Simulation summary

Compound & System & Functional & Remark & ΔG of the product complex vs. separated reactants (25 °C) [kJ/mol] \\
\hline
the aqueous cleavage of the Ge-Si bond of Ge(SiH3)(OH)2-SiH3 (a cluster model of SiGe) by OH⁻ & 2 further explicit waters, etchant at 1 mol/L, associative path & ωB97M-V/SMD//B3LYP-D4 & this method missed its lab check & -30.6 \\